Calculated properties

ScRh3In2 (Cmmm) was studied in r2SCAN, where its number of 5p electrons per indium atom in filled states equals 2.1 and its DOS-weighted average of E − E_F over occupied In 5p states equals -3.70 eV.
Within r2SCAN, ZrMnC (P-62m) is found to have a mean interband ε″ (800–2500 nm) of 25.
Within r2SCAN, Pd4CuAs2 (P4/mmm) is found to have a N(E_F) of 0.77 per eV per atom.
Within r2SCAN shifted to the HSE06 gap, YSiSe3 (P21/c) is found to have a photon energy hν at the 1 per micron onset of direct absorption of 2.87 eV, a calculated absorption edge offset above E_g of 0.15 eV, a photon energy hν at the 10 per micron onset of direct absorption of 3.32 eV, a direct contribution to the absorption coefficient at 589 nm of 0.00 per μm and a theoretical maximum power conversion efficiency of a 0.5 μm thick solar cell from direct absorption of 5.7 %.
Within r2SCAN shifted to the HSE06 gap, Cs2CdSn (Cmcm) is found to have a refractive index n_a at 589 nm of 2.76, a refractive index n along [010] at λ = 589 nm of 4.24 and a n_c(589 nm) of 3.91.
Within r2SCAN, Ti3WIr2 (Cmmm) (remark: metallic, and in good metals electrons carry most of the heat) is found to have a B/G of 2.20, a longitudinal sound velocity of 5.35 km/s, a S-wave velocity V_S of 2.84 km/s, a Debye-averaged speed of sound of 3.18 km/s, a Θ_D of 383 K and a minimum lattice thermal conductivity of 1.0 W/mK.
lanthanum oxide nitrate (LaO(NO3)) (Pmmn) was studied in HSE06, where its calculated minimum direct energy gap equals 4.27 eV and its calculated band gap in the presence of spin-orbit coupling equals 4.22 eV.
Within r2SCAN, Mg2IrZn3 (R-3m) is found to have a R(450 nm) of 50 %, a R(550 nm) of 53 %, a R(633 nm) of 54 % and a R(650 nm) of 54 %.
Within r2SCAN+rVV10, Ba2Pd3AuSb4 (P-4m2) is found to have a cell volume per atom of 24.6 Å³/atom.
YRuSn3 (I4mm) was studied in r2SCAN, where its principal component of the electric field gradient at the yttrium site equals 0.35 ×10²¹ V/m², its electric field gradient asymmetry η at the yttrium nucleus equals 0.00, its principal component of the electric field gradient at the ruthenium site equals -0.89 ×10²¹ V/m², its electric field gradient asymmetry η at the ruthenium nucleus equals 0.00, its magnitude of the Ru quadrupole coupling constant equals 9.91 MHz and its highest Ru NQR frequency equals 2.97 MHz.
YRh4Ga2Al (R-3m) was studied in r2SCAN, where its cell volume per atom equals 15.0 Å³/atom.
Within r2SCAN, Ag3ZnIn (P-1) is found to have an unscreened plasma frequency of 6.63 eV, a root-mean-square Fermi velocity of 11.7 ×10⁵ m/s, a ρλ of 13.8 ×10⁻¹⁶ Ω m², a lowest free-carrier plasma energy of 5.57 eV, a largest intraband plasma frequency of 7.20 eV and a ρλ product along the best axis of 11.8 ×10⁻¹⁶ Ω m².
Within r2SCAN, BaCu2Se2 (P-3m1) is found to have a shortest Cu–Se distance of 2.51 angstrom and a shortest Ba–Se distance of 3.22 angstrom.
Nb2V3Fe (R-3m) was studied in r2SCAN, where its shortest V–Fe distance equals 2.48 angstrom and its shortest Nb–V distance equals 2.88 angstrom.
Within HSE06, AgNbS3 (Cmcm) is found to have a calculated minimum direct energy gap of 0.63 eV, a calculated band gap in the presence of spin-orbit coupling of 0.28 eV and a calculated lowest direct bandgap including spin-orbit interaction of 0.63 eV.
TiVMo2 (P4/mmm) was studied in r2SCAN, where its unscreened plasma frequency equals 7.21 eV, its root-mean-square Fermi velocity equals 4.75 ×10⁵ m/s, its ρλ equals 5.20 ×10⁻¹⁶ Ω m², its lowest free-carrier plasma energy equals 6.97 eV, its largest intraband plasma frequency equals 7.32 eV and its ρλ product along the best axis equals 5.02 ×10⁻¹⁶ Ω m².
Within r2SCAN, Rb2KYbF6 (P2_1/c) is found to have a m(Yb) of 0.96 Bohr magnetons.
FePdBr7 (Pc) was studied in r2SCAN+U+rVV10, where its average atomic basin volume of iron from Bader analysis equals 12.6 Å^3, its average atomic basin volume of palladium from Bader analysis equals 14.7 Å^3 and its average atomic basin volume of bromine from Bader analysis equals 34.9 Å^3.
Within r2SCAN, cesium octahydridotriborate (CsB3H8) (Cmcm) is found to have a conduction-band effective mass of 1.20 m0.
Within r2SCAN, PdPt4S8 (R-3m) is found to have a palladium 4d density of states at the Fermi energy per eV per palladium atom of 0.36, a platinum 5d density of states at the Fermi energy per eV per platinum atom of 0.099 and a sulfur 3p density of states at the Fermi energy per eV per sulfur atom of 0.082.
Rb2MnU3O11 (R-3c) was studied in r2SCAN+U shifted to the HSE06 gap, where its refractive index at 589 nm (E ⊥ c) equals 2.25 and its n_c(589 nm) equals 2.22.
Within r2SCAN, Er2Os3Ga10 (P4/mbm) is found to have a C_abs/V of a small sphere in water (400–700 nm) of 8.6 μm²/μm³ and a C_abs/V of a small sphere in water (700–1350 nm) of 4.0 μm²/μm³.
Cs3Rh2O6 (R-3) was studied in r2SCAN, where its total magnetic moment per atom equals 0.27 Bohr magnetons per atom.
Within HSE06, MnTi5N6 (C2/m) is found to have a calculated energy band gap of 0.00 eV.
Within r2SCAN+rVV10, La6SbAs3S2 (C2/m) is found to have a (ρλ)_max (worst transport axis) of 29.4 ×10⁻¹⁶ Ω m².
SrRhPdAl5 (Imm2) was studied in r2SCAN, where its C_abs/V of a small sphere in water (400–700 nm) equals 23 μm²/μm³ and its C_abs/V of a small sphere in water (700–1350 nm) equals 4.6 μm²/μm³.
baghdadite (Ca3ZrSi2O9) was studied in HSE06, where its calculated minimum direct energy gap equals 6.46 eV and its calculated band gap in the presence of spin-orbit coupling equals 6.33 eV.
Within r2SCAN, Mn2InC (P6_3/mmc) is found to have an unscreened plasma frequency of 2.67 eV, a root-mean-square Fermi velocity of 3.62 ×10⁵ m/s, a ρλ of 28.6 ×10⁻¹⁶ Ω m², a lowest free-carrier plasma energy of 2.06 eV, a largest intraband plasma frequency of 2.93 eV and a ρλ product along the best axis of 23.9 ×10⁻¹⁶ Ω m².
Within HSE06, Ba2BiV2O7(PO4) (P2_1/c) is found to have a calculated energy band gap of 4.55 eV.
Within r2SCAN+rVV10, IrBrCl6 (C2/c) is found to have a density of states effective mass for electrons of 19 m0, an effective density of states in the conduction band at 300 K of 2e+21 cm⁻³, a ΔE to next CB (same spin) of 0.00 eV, an effective mass of a hole (m*_h) of 3.9 m0, a density-of-states mass m_d* for holes of 5.9 m0 and an effective density of states in the valence band at 300 K of 3.6e+20 cm⁻³.
Within HSE06, Mn6O7F5 (Amm2) is found to have a largest sphere-integrated Mn moment magnitude of 3.37 Bohr magnetons.
Ca2PaP3 (C2/m) was studied in r2SCAN, where its density of states effective mass for electrons equals 0.91 m0, its effective density of states in the conduction band at 300 K equals 2.2e+19 cm⁻³, its energy separation to the next conduction band equals 0.20 eV, its effective mass of a hole (m*_h) equals 2.2 m0, its density-of-states mass m_d* for holes equals 4.4 m0 and its effective density of states in the valence band at 300 K equals 2.3e+20 cm⁻³.